First-principles data

DFT-r2SCAN run on amorphous InGaZnO4 cooled from the melt at 270 K/ps, O atom (bonded to 1 Ga and 2 Zn; to 1 Ga and 3 Zn without the defect; 2.84 Å from the defect) at interstitial H (charge +1; as a hydroxyl; nearest metals Zn at 2.3 Å, Zn at 2.6 Å, In at 2.7 Å, Ga at 2.7 Å and Zn at 2.7 Å) (remark: such values missed their lab check; a learned potential made the glass) finished: ¹⁷O NMR quadrupolar coupling parameter C_Q = -4.37 MHz, quadrupolar asymmetry parameter ηQ = 0.46
HSE06 on r2SCAN geometries run on a-In-Zn-O (cation ratio In:Zn = 2:1), O atom (bonded to 2 In and 2 Zn at 1.95 to 2.51 Å), defect-free, melt-quenched sample 7 (remark: such values missed their lab check; a learned potential made the glass) finished: ¹⁷O NMR quadrupolar coupling parameter C_Q = 2.51 MHz
HSE06 on r2SCAN geometries run on a-Ga-Zn-O (cation ratio Ga:Zn = 2:1), O atom (neighbours Ga at 1.92 Å (which has 4 O), Ga at 1.98 Å (3 O), Ga at 2.03 Å (5 O), Zn at 2.18 Å (4 O); 2.8 Å from the defect) at interstitial H (charge -1; as H on metal; nearest metals Ga at 1.5 Å, Ga at 3.3 Å, Zn at 3.3 Å, Ga at 3.3 Å and Ga at 3.4 Å) (remark: such values missed their lab check; a learned potential made the glass; usually not the lowest form at this charge; includes a lasting rearrangement of the glass; the sign means little, as η is near 1) finished: ¹⁷O NMR quadrupolar coupling parameter C_Q = 2.45 MHz, quadrupolar asymmetry parameter ηQ = 0.92
LAK on r2SCAN geometries run on In-Ga-Zn oxide (amorphous, 2:1:2 metal atomic ratio), O atom (bonded to 2 In, 1 Ga and 1 Zn; 3.91 Å from the defect) at an O vacancy holding two H (charge 0; as two H on metals; the missing O was bonded to 2 In and 1 Zn; nearest metals Zn at 2.0 Å, In at 2.1 Å, Zn at 2.9 Å, In at 3.1 Å and Zn at 3.4 Å) (remark: such values missed their lab check; a learned potential made the glass; includes a lasting rearrangement of the glass) finished: ¹⁷O NMR quadrupolar coupling parameter C_Q = -1.59 MHz
HSE06 on r2SCAN geometries run on a-In-Ga-O (cation ratio In:Ga = 1:5), O atom (bonded to 1 In and 2 Ga; 3.69 Å from the defect) at an O vacancy (charge +2; the missing O was bonded to 1 In and 2 Ga; nearest metals Ga at 2.1 Å, In at 2.3 Å, Ga at 3.1 Å, Ga at 3.5 Å and In at 3.6 Å) (remark: such values missed their lab check; a learned potential made the glass) finished: ¹⁷O NMR quadrupolar coupling parameter C_Q = 6.34 MHz
LAK on r2SCAN geometries run on In-Ga-Zn oxide (amorphous, 3:2:1 metal atomic ratio), O atom (bonded to 1 In, 2 Ga and 1 Zn; 3.32 Å from the defect) at an O vacancy (charge +2; the missing O was bonded to 2 In, 1 Ga and 1 Zn; nearest metals In at 2.5 Å, Zn at 2.5 Å, In at 2.6 Å, Ga at 3.1 Å and Ga at 3.1 Å) (remark: such values missed their lab check; a learned potential made the glass; the sign means little, as η is near 1) finished: ¹⁷O NMR quadrupolar coupling parameter C_Q = -2.45 MHz
DFT-r2SCAN run on In-Ga-Zn oxide (amorphous, 1:3:2 metal atomic ratio), O atom (bonded to 2 Ga and 1 Zn; 3.64 Å from the defect) at an O vacancy with one H 2.2 Å away (charge -1; as H on metal; the missing O was bonded to 3 Ga; the metals nearest to the vacant site are Ga at 1.6 Å, Ga at 1.6 Å, Ga at 2.5 Å, Ga at 3.2 Å and Ga at 3.3 Å) (remark: such values missed their lab check; a learned potential made the glass; metals trap two of the electrons, and in HSE06 such forms are almost never as stable as charge +1) finished: ¹⁷O NMR quadrupolar coupling parameter C_Q = 5.41 MHz, quadrupolar asymmetry parameter ηQ = 0.39
HSE06 on r2SCAN geometries run on a-In-Zn-O (cation ratio In:Zn = 1:2), O atom (bonded to 2 In and 2 Zn; 3.60 Å from the defect) at interstitial H (charge +1; as a hydroxyl; nearest metals Zn at 2.3 Å, Zn at 2.5 Å, In at 2.7 Å, In at 2.7 Å and In at 2.7 Å) (remark: such values missed their lab check; a learned potential made the glass) finished: ¹⁷O NMR quadrupolar coupling parameter C_Q = -3.85 MHz
DFT-r2SCAN run on a-In-Ga-O (cation ratio In:Ga = 1:2), O atom (bonded to 2 In and 2 Ga; 3.25 Å from the defect) at interstitial H (charge -1; as a hydroxyl; nearest metals In at 2.5 Å, In at 2.5 Å, In at 2.5 Å, Ga at 2.9 Å and Ga at 3.1 Å) (remark: such values missed their lab check; a learned potential made the glass; metals trap two of the electrons, and in HSE06 such forms are almost never as stable as charge +1; includes a lasting rearrangement of the glass) finished: ¹⁷O NMR quadrupolar coupling parameter C_Q = 2.87 MHz, quadrupolar asymmetry parameter ηQ = 0.70
LAK on r2SCAN geometries run on In-Ga-Zn oxide (amorphous, 1:1:2 metal atomic ratio), O atom (bonded to 1 In, 1 Ga and 1 Zn; 3.62 Å from the defect) at an O vacancy with one H 3.1 Å away (charge -1; as H on metal; the missing O was bonded to 2 Ga and 1 Zn; the metals nearest to the vacant site are In at 1.8 Å, Zn at 2.1 Å, Ga at 2.7 Å, In at 3.0 Å and Ga at 3.1 Å) (remark: such values missed their lab check; a learned potential made the glass; it may ionize in a larger cell; metals trap two of the electrons, and in HSE06 such forms are almost never as stable as charge +1) finished: ¹⁷O NMR quadrupolar coupling parameter C_Q = 4.37 MHz
DFT-r2SCAN run on amorphous In-Ga-Zn oxide (In:Ga:Zn = 1:2:1), O atom (bonded to 2 In, 1 Ga and 1 Zn at 2.12 to 2.22 Å), defect-free, quenched sample 6 (remark: such values missed their lab check; a learned potential made the glass) finished: ¹⁷O NMR quadrupolar coupling parameter C_Q = 4.37 MHz, quadrupolar asymmetry parameter ηQ = 0.11
HSE06 on r2SCAN geometries run on a-In-Ga-O (cation ratio In:Ga = 2:1), O atom (bonded to 4 In at 2.07 to 2.28 Å), defect-free, melt-quenched sample 6 (remark: such values missed their lab check; a learned potential made the glass) finished: ¹⁷O NMR quadrupolar coupling parameter C_Q = -3.31 MHz